First-principles data

Formula, Space group, Case, Functional, Remark, Result
AgLa2As, Cmcm, -, PET-MAD-S 1.6 (machine-learned potential), -, volume 30 Å³/atom
NpCuPO, P4/nmm, "neutral Np vacancy, 32-atom cell, from the pure elements", vdW-DF2, doubtful: it includes the strain energy of another functional's geometry, defect formation energy 5.0 eV
Rh5ZrSi, P4/mmm, "Fe_Rh defect (11-fold site), site fraction 1/20", DFT (PBEsol), -, substitution energy 0.8 eV
K3TiNb2O9, P-3m1, "neutral O vacancy (next to 2 Nb), 30-atom cell, from the pure elements", MACE-MPA-0 (machine-learned potential), -, defect formation energy 0.5 eV
Sn4Cu4Pt3NiSc4, P-43m, -, DFT (PBEsol), -, density of states within about 0.4 eV of the Fermi level 0.364 states/eV per atom; energy of mixing from ScPtCuSn and ScNiCuSn in the F-43m structure 1.199 meV/atom
ZnHf3P, Cmcm, -, DFT (PBEsol), -, volume 19 Å³/atom
AlHf2N MAX phase, -, "(11-20) face, 7.9 Å thick film", DFT (PBEsol), -, work function 3.4 eV
Pt5Co4Fe, Pmmm, -, PET-OMat-S (machine-learned potential), -, bulk modulus 155 GPa
MgBa2F6, I4/mmm, "(100) face, 4.0 Å thick film", DFT (PBEsol), -, ionization energy 8.0 eV
AgNi3Co4, P-4m2, "neutral V_Ni defect (next to 4 Ag, 4 Co and 4 Ni), supercell size: 32 atoms, reference: pure elements", DFT (PBEsol), -, defect formation energy 1.0 eV
LaRuGe, P4/nmm, -, HSE06 hybrid DFT, -, calculated band gap 0.0 eV
2H-NiBaO3, P63/mmc, "Rh_Ni defect, site fraction 1/6", r2SCAN meta-GGA, doubtful, substitution energy 0.8 eV